r2SCAN predicts that the (211) surface of Fe5Co3 in Im-3m has a surface energy per unit area of 2.91 J/m^2.
r2SCAN gives the BiO4Sc(100) surface in I41md (remark: may be polar) a surface energy per unit area of 1.24 J/m^2.
r2SCAN+rVV10 predicts that the Cd3Te4Zn(100) surface in P-43m has a surface energy per unit area of 0.47 J/m^2.
r2SCAN gives the Ca3La4O9(201) surface in Cc a surface energy per unit area of 1.06 J/m^2.
r2SCAN+rVV10 predicts that the Heusler AlFe2V(111) surface (NSP calculation) (remark: may be polar) has a surface energy per unit area of 4.23 J/m^2.
r2SCAN+rVV10 predicts that the S3Ti(101) surface in P21/m has a surface energy per unit area of 0.33 J/m^2.
r2SCAN predicts that the Ga2O6Sr3(010) surface in P21/c has a surface energy per unit area of 0.79 J/m^2.
r2SCAN predicts that the C3NTi4(01-18) surface in R-3m has a surface energy per unit area of 1.65 J/m^2.
r2SCAN+rVV10 gives the MoTiV2(114) surface in Immm a surface energy per unit area of 2.83 J/m^2.
r2SCAN predicts that the Ba8Bi8CdIn8O48Sr7(010) surface in P1 (remark: may be polar) has a surface energy per unit area of 1.08 J/m^2.
r2SCAN gives the NaNdO3Pd(001) surface in C2/m a surface energy per unit area of 0.46 J/m^2.
r2SCAN predicts that the HfZr(11-20) surface in P-6m2 has a surface energy per unit area of 1.87 J/m^2.
PBEsol gives the AgLaSi2(021) surface in Cmcm a surface energy per unit area of 1.19 J/m^2.
r2SCAN predicts that the (211) surface of Pt7Au in Fm-3m has a surface energy per unit area of 1.77 J/m^2.
r2SCAN predicts that the Hf2Ni3Si(01-12) surface in R-3m (NSP calculation) has a surface energy per unit area of 2.19 J/m^2.
r2SCAN+rVV10 gives the Ga3N20O56V(111) surface in C2 (remark: perhaps lowered by a distortion) a surface energy per unit area of 0.25 J/m^2.